Simulation summary

Within CHGNet 0.3.0 (machine-learned potential), IrCu2 (I4/mmm) is found to have a cell volume per atom of 13.1 Å³/atom.